Computed values

MnFePtGa in F-43m, (110) surface, 8.5 Å film by PBE => theoretical energy band gap 0.00 eV
MoNbO4 in P-421m by r2SCAN => theoretical energy band gap 0.00 eV
ZrO2 in P42/nmc, (100) surface, 10.9 Å film by PBE (remark: doubtful: the cells may differ in a second way, such as a distortion that only some of them made, so their differences needn't come from the stated change) => theoretical energy band gap 3.57 eV; vs experimental value: bulk ZrO2 (tetragonal, P42/nmc): band gap 5.8 eV
PtPd2NiSi3Ge in Pm by PBE => theoretical energy band gap 0.00 eV